At the r2SCAN level, tetragonal ordered Ba₀.₂Sr₀.₈TiO₃ (space group P4/mmm, No. 123) shows an electric field gradient V_zz at Ba of 1.37 ×10²¹ V/m², a Ba quadrupolar asymmetry parameter η_Q of 0.00, a Ba quadrupolar coupling constant C_Q (absolute value) of 7.81 MHz and a highest-frequency Ba NQR line of 3.91 MHz.